Computed values

DFT (r2SCAN) gives Co₃Hf₂V (space group R3̄m) a lightness in the CIE L*a*b* color space of 81, an a* value of -2, a CIELAB yellow-blue coordinate b* of -1 and a chroma C* of 2. DFT (r2SCAN) predicts that Y3Pd7As4 (space group C2/m) has a lightness in the CIE L*a*b* color space of 72, an a* value of -1, a CIELAB yellow-blue coordinate b* of -1 and a chroma C* of 1. DFT (r2SCAN) gives C₂Cr₄GaZn (space group P6̄m2) a lightness in the CIE L*a*b* color space of 77, an a* value of -1, a CIELAB yellow-blue coordinate b* of 10 and a chroma C* of 10. DFT (r2SCAN) predicts that CaMg2Rh (space group Pnma) has a lightness in the CIE L*a*b* color space of 81, an a* value of -1, a CIELAB yellow-blue coordinate b* of 3 and a chroma C* of 3.